Simulation summary

At the PBEsol level, MgScSe₂I (No. 119) shows a θ_D from elastic constants of 191.4 K.
In experiments on AuAl2 (Fm-3m), the Debye temperature is 192 K (from 197Au recoil-free fraction, Mössbauer recoil-free fraction). According to r²SCAN, purple plague (AuAl₂) has an elastic constant C44 of 57.89 GPa, a polycrystalline Poisson's ratio ν (Hill average) of 0.330, a longitudinal wave velocity of the polycrystalline aggregate of 4.837 km s⁻¹, a transverse sound velocity v_t of the polycrystalline aggregate of 2.435 km s⁻¹ and a θ_D from elastic constants of 309.8 K.